Within r²SCAN, monoclinic Gd11Y5O24 [C2, No. 5] is found to have an average QTAIM charge of Gd of 2.12 e, an average QTAIM charge of Y of 2.22 e and an average QTAIM charge of O of -1.43 e.